DFT results

compound  space group  system  theory  remark  top zone-centre optical mode [cm⁻¹]
Sr3Ga3Ge2SbO14  P321  -  HSE06  without LO-TO splitting  846
FrNa2AsSe4  I-42m  constrained to the FrNa2AsS4 lattice  PBEsol  without LO-TO splitting  302
Ta2WO8  Cm  -  MACE-MPA-0 (machine-learned potential)  doubtful; without LO-TO splitting  859
ZrTaSeTe3  P3m1  -  r2SCAN+D3(BJ)  without LO-TO splitting  256